Simulation summary

Crystal  Symmetry  System  Theory  Result
Ru  P63/mmc  cleavage through a sheet of Sc on Ru sites in the (0001) plane, 3.95 Sc per nm² or 1 per 4 primitive cells of the plane, neutral cell, cut between atomic planes 2.13 Å apart  r2SCAN meta-GGA  unrelaxed separation energy at an opening displacement of 0.25 Å 0.400 J m⁻²; unrelaxed separation energy at an opening displacement of 0.45 Å 1.032 J m⁻²; unrelaxed separation energy at an opening displacement of 0.57 Å 1.447 J m⁻²; unrelaxed separation energy at an opening displacement of 0.65 Å 1.726 J m⁻²; unrelaxed separation energy at an opening displacement of 0.9 Å 2.554 J m⁻²; unrelaxed separation energy at an opening displacement of 1.4 Å 3.842 J m⁻²
hexagonal cobalt  P63/mmc, No. 194  (0001) cleavage through a layer of substitutional Sn on Co sites, 1 Sn per 4 primitive in-plane unit cells (planar density 4.78 × 10¹⁴ cm⁻²), electrically neutral cell, fracture plane between layers initially 1.98 Å apart  DFT (PBEsol)  unrelaxed separation energy at an opening displacement of 2.2 Å 3.845 J m⁻²; unrelaxed cleavage energy at full separation 4.105 J m⁻²